{"compound": "tetragonal NiO₆TeTi(100)", "space_group": "P4₂nm, no. 102", "method": "r2SCAN", "surface energy [J/m2]": 1.19}
{"compound": "orthorhombic thallium cadmium trichloride (TlCdCl₃)", "space_group": "Pnma, no. 62", "system": "(110) surface plane", "method": "r2SCAN+rVV10", "surface energy [J/m2]": 0.37}